Q: What does r2SCAN with HSE06 band edges give for a Ta vacancy (V_Ta) in M-LiTa3O8 (Wyckoff site 8f, x = 0.24, y = 0.09, z = 0.75, optimal growth conditions for forming this defect)?
A: The E_form at the VBM (q = -5) is 18.05 eV.

Task: estimate the r²SCAN result for Ge replacing Si neighboring O replacing N (Ge_Si–O_N) in β-Si3N4.
Answer: E_b for (Ge_Si-O_N)¹⁺ formed from Ge_Si⁰ + O_N¹⁺ (positive = bound) 0.06 eV

Q: What does r²SCAN give for a statistically disordered mixed crystal of Hf0.233Ta0.767C (space group Fm-3m, No. 225)?
A: The avg. NN spacing (Hf–C) is 2.27 Å and the avg. NN spacing (Ta–C) is 2.24 Å.

Task: estimate the r²SCAN result for the (100) facet of orthorhombic CaB3O5(OH) (space group Pna21, No. 33) (terminated by O over H).
Answer: γ_surf 0.91 J m-2

Task: estimate the r²SCAN result for a statistically disordered mixed crystal of Zn0.933Ru0.067Se (space group F-43m, No. 216) (remark: Its Ru was calculated without spin, though such an ion may have a moment. In our three tests the state with spin was the lower, so these values may be a wrong state's).
Answer: volume per atom 22.6 Å³/atom

Task: estimate the r2SCAN+rVV10 result for a (010)-oriented orthorhombic BaSn2S5 surface (space group Pccn, No. 56) (terminated by half a layer of BaS over S).
Answer: outward relaxation of surface Ba atoms relative to the slab center -0.38 Å and outward relaxation of surface S atoms relative to the slab center 0.02 Å

Q: What does r2SCAN+rVV10 give for a (10-11)-oriented rhombohedral La3ZnN surface (space group R-3c, No. 167) (terminated by La over LaZn and, on the other side, terminated by N over La)?
A: The mean surface energy γ is 1.24 J m-2 and the directionally averaged mean tensile surface stress f is 0.9 N/m.

Task: estimate the r2SCAN+rVV10 with HSE06 band edges result for F on S's site in 3R-MoS2 (space group R3m) (site 3a at 0 0 0.42).
Answer: number of unpaired electrons per defect of charge +1 0.00, number of unpaired electrons per defect of charge 0 1 and number of unpaired electrons per defect of charge -1 0.00

Task: estimate the r²SCAN result for a self-trapped electron in Bi2Mg4O9 (space group P-3c1) (remark: no self-trapped carrier was found).
Answer: stabilisation energy of the self-trapped state 0.00 eV

Task: estimate the r²SCAN result for a (100)-oriented monoclinic CaNbF6 surface (space group C2/m, No. 12) (terminated by F over CaNbF4).
Answer: sphere-integrated magnetisation of the outermost niobium atoms 0.44 μB

Task: estimate the r²SCAN result for diffusion of interstitial Na in bixbyite Y2O3 (charge state +1) (remark: this method missed its lab check).
Answer: energy barrier for migration in three dimensions 1.11 eV

Task: estimate the r²SCAN result for a (001)-oriented monoclinic CaAl2O4 surface (space group P21/m, No. 11) (terminated by Ca over 2 O, from the bulk band edges).
Answer: E_vac − E_VBM 3.08 eV

Task: estimate the r2SCAN with HSE06 band edges result for an O vacancy (V_O) in tetragonal ordered Cd0.2Zn0.8O (space group I-4m2, No. 119) (4f (0, 0.5, 0.06), growth limit minimizing the defect's ΔH_f) (remark: further charges may be stable).
Answer: formation energy with the Fermi level at midgap 0.26 eV

Task: estimate the HSE06 result for C on Al's site next to interstitial O in alpha-Al2O3 (space group R-3c).
Answer: E_b for Fermi energy at mid-gap (positive = bound) 3.19 eV and E_b for neutral defects (positive = bound) 2.76 eV

Task: estimate the r2SCAN+rVV10 result for the dilute limit of As doping in cubic Eu3InO (space group Pm-3m, No. 221) (remark: it replaces In).
Answer: solution energy referenced to the solute chemical potential at saturation 0.26 eV, ΔV -10.9 Å³ per solute atom and solute magnetic moment -0.2 μB

Q: What does r2SCAN+rVV10 give for monoclinic C14H14CoN8O2 (space group P21/c, No. 14)?
A: The bulk interlayer spacing is 11.45 Å and the min. interlayer contact length is 2.35 Å.

Task: estimate the r²SCAN result for a neutral O vacancy (V_O) in hexagonal GdTa7O19 (space group P-6c2, No. 188) (Wyck. 4h, x/a = 1/3, y/b = 2/3, z/c = 0.17, O-rich chemical potentials).
Answer: formation energy of the unrelaxed defect 5.59 eV and change in total magnetic moment 0.0 μB

Task: estimate the r2SCAN with HSE06 band edges result for Sm on Ag's site in Ag5(PO4)Se (space group P4/nmm) (site 2c at 0.25 0.25 0.03) (remark: further charges may be stable; 4f levels left out).
Answer: (2+/1+) thermodynamic transition level above the valence band edge 1.26 eV, (2+/1+) thermodynamic transition level below the conduction band edge 0.09 eV, (1+/0) thermodynamic transition level above the valence band edge 1.33 eV and (1+/0) thermodynamic transition level below the conduction band edge 0.02 eV

Q: What does r²SCAN give for a (120)-oriented orthorhombic ZrMo2O8 surface (space group Pmn21, No. 31) (terminated by O over O, O (out of MoO), half a layer of O, MoO, Mo (out of MoO), Zr and O)?
A: The outward relaxation of surface O atoms relative to the slab center is -0.55 Å.

Q: What does r2SCAN with HSE06 band edges give for an Al vacancy (V_Al) in orthorhombic GaAlO3 (space group Pna21, No. 33) (Wyckoff 4a (0.19, 0.16, 0.41), at the chemical potential limit that most favors the defect)?
A: The formation energy with the Fermi level at midgap is 4.04 eV.

Q: What does r2SCAN with HSE06 band edges give for F replacing O (F_O) in monoclinic AgMnO4 (space group P21/c, No. 14) (position 4e, fractional coordinates 0.23, 0.56, 0.48, with the crystal's decomposition phases as atomic reservoirs)?
A: The formation energy with the Fermi level at midgap is 0.63 eV.

Task: estimate the r2SCAN with HSE06 band edges result for interstitial S in Na2Cu2ZrS4 (space group C2/m) (in the growth that favours it most).
Answer: E_form at the VBM (q = +2) 2.12 eV, E_form at the VBM (q = +1) 1.84 eV and E_form at the VBM (q = 0) 1.76 eV

Task: estimate the HSE06 result for a (210)-oriented cubic Cd3BeSe4 surface (space group P-43m, No. 215) (terminated by half a layer of Cd over Se, from the bulk band edges).
Answer: E_vac − E_VBM 6.33 eV

Q: What does r2SCAN+rVV10 give for a (110)-oriented tetragonal Al2TeSe4 surface (space group I4/m, No. 87) (terminated by half a layer of Te over Se)?
A: The γ_surf is 0.37 J m-2.

Q: What does HSE06 give for a native Ga interstitial (Ga_i) in orthorhombic Ga4SnO7 (space group Pmn21, No. 31) (remark: further charges may be stable)?
A: The (3+/2+) thermodynamic transition level above the valence band edge is 1.42 eV, the (3+/2+) thermodynamic transition level below the conduction band edge is 2.48 eV, the (2+/1+) thermodynamic transition level above the valence band edge is 2.57 eV and the (2+/1+) thermodynamic transition level below the conduction band edge is 1.33 eV.

Task: estimate the r²SCAN result for the (10-1) surface of YSeF (space group P21/m) (ending in Se (out of YSe) over F, from the bulk band edges).
Answer: CBM depth below vacuum 3.39 eV

Q: What does r2SCAN with HSE06 band edges give for Al replacing Si (Al_Si) in monoclinic GeSi2O6 (space group C2/c, No. 15) (remark: further charges may be stable)?
A: The ZPL of the conduction-band-to-defect transition (initial charge state 0) is 4.20 eV, the relaxation energy for electron capture in charge state 0 is 1.37 eV, the mean phonon energy ħω for electron capture at q = 0 is 73 meV, the Huang–Rhys factor S (lower bound, electron capture, q = 0) is 18.7, the classical electron capture barrier ΔE_b (initial charge 0) is 1.47 eV and the emission peak energy for radiative electron capture in charge state 0 is 2.83 eV.

Q: What does r2SCAN with HSE06 band edges give for Li replacing Mg (Li_Mg) in Na2MgSi5O12 pyroxene?
A: The (0/1-) thermodynamic transition level above the valence band edge is 2.20 eV and the (0/1-) thermodynamic transition level below the conduction band edge is 4.80 eV.

Q: What does r²SCAN give for a (10-11)-oriented rhombohedral Sc6IrO12 surface (space group R-3, No. 148) (terminated by 2 O over Sc, from the bulk band edges)?
A: The CBM depth below vacuum is 5.57 eV.

Q: What does r2SCAN on a learned potential's paths give for diffusion of interstitial S in orthorhombic CdBeS2 (space group Pmc21, No. 26) (path: the easiest)?
A: The migration energy is 0.61 eV.

Q: What does r²SCAN give for a (013)-oriented orthorhombic Au2Al surface (space group Pnma, No. 62) (terminated by AuAl over Au)?
A: The γ_surf is 1.09 J m-2.

Task: estimate the r2SCAN+rVV10 with HSE06 band edges result for a native Te interstitial (Te_i) in cubic ordered Cd0.25Zn0.75Te (space group P-43m, No. 215) (under the most favorable growth conditions for the defect).
Answer: formation energy with the Fermi level at midgap 2.32 eV